Computed values

MgZnSn2O6 [R3]
functional: GGA-PBE
electron effective mass: 0.23 mₑ

KScZr2O6 [Amm2, no. 38]
functional: GGA-PBE
electron effective mass: 1.64 mₑ

SrSnF4 [R-3m]
functional: GGA-PBEsol
electron effective mass: 0.61 mₑ

Na2Zn2O3 [P2_1/c, no. 14], -2.4% (100) biaxial strain
functional: GGA-PBEsol
electron effective mass: 0.24 mₑ

W3MoS6Se2 [P3m1, no. 156], +3% strain applied along the [11-20] axis
functional: optB88-vdW
electron effective mass: 0.66 mₑ

K4CdAs2 [R-3m, no. 166]
functional: r²SCAN
electron effective mass: 0.26 mₑ

Cd4HgTe5 [Cm, no. 8]
functional: GGA-PBEsol
electron effective mass: 0.03 mₑ

Y2InGaO6 [R3, no. 146], pressurized to 4 GPa
functional: GGA-PBEsol
electron effective mass: 0.35 mₑ